DFT results

Within PET-OMat-S (machine-learned potential), barium bismuth sulfide (BaBi₂S₄) (Cmcm) (remark: without LO-TO splitting) is found to have a highest phonon wavenumber at q = 0 (without LO–TO splitting) of 276 cm-1. LaRu₂Si₂N (I4/mmm) (uniaxial ε_[110] = +3%, ε⊥ = 0) was studied in GGA-PBEsol (remark: without LO-TO splitting), where its highest phonon wavenumber at q = 0 (without LO–TO splitting) equals 942 cm-1. Within HSE06, Pb₃Sn₂SeTe₄ (R3̄m) (under biaxial strain of +1.6% in the (112̄0) plane) (remark: without LO-TO splitting) is found to have a highest phonon wavenumber at q = 0 (without LO–TO splitting) of 135 cm-1. Within MACE-MPA-0 (machine-learned potential), yttrium lithium oxide (YLiO₂) (R3̄m) (remark: without LO-TO splitting) is found to have a highest phonon wavenumber at q = 0 (without LO–TO splitting) of 798 cm-1. chromium oxide (Cr₆O) (P3̄1m) was studied in HSE06 (remark: without LO-TO splitting), where its highest phonon wavenumber at q = 0 (without LO–TO splitting) equals 595 cm-1. MgCdGe2As4 (I-4) (-1% uniaxial strain along [100]) was studied in PET-OMat-S (machine-learned potential) (remark: without LO-TO splitting), where its highest phonon wavenumber at q = 0 (without LO–TO splitting) equals 281 cm-1. Ag₂HgSiS₃Se (Cm) was studied in SevenNet-0 (machine-learned potential) (remark: without LO-TO splitting), where its highest phonon wavenumber at q = 0 (without LO–TO splitting) equals 442 cm-1. ordered Mg₀.₂Hg₀.₈Se₀.₈Te₀.₂ (I4̄m2) was studied in WC (remark: without LO-TO splitting), where its highest phonon wavenumber at q = 0 (without LO–TO splitting) equals 279 cm-1.